Calculated properties

Compound  Symmetry  Functional  Remark  Formation energy from the elements [eV/atom]
Sn2TiO4  P42/mbc  vdW-DF-C09  doubtful: it includes the strain energy of another functional's geometry  -2.3
V₄InC₂As  No. 187  rev-vdW-DF2  doubtful: it includes the strain energy of another functional's geometry  -0.5
La₆PSb₅  No. 12  r²SCAN  -  -1.6
Ta₂CSeS  No. 10  OFR2  doubtful: it includes the strain energy of another functional's geometry  -1.0
InGa3PSb3  P1  r²SCAN  -  -0.2
V2Ru  P-3m1  PBEsol  -  -0.3
Fe₂Pt₃Ni₄  No. 12  r²SCAN  -  -0.2
Na₄C₄P₃N  No. 42  r²SCAN  -  0.3
Y₂PdGa  No. 123  HSE06  doubtful: it includes the strain energy of another functional's geometry  -0.9
Ba₂Cd  No. 139  HSE06  doubtful: it includes the strain energy of another functional's geometry  -0.2
RbTl₂ClBr₂  No. 8  r²SCAN  -  -1.4
ScIBr  P21/m  mBEEF  doubtful: it includes the strain energy of another functional's geometry  -1.5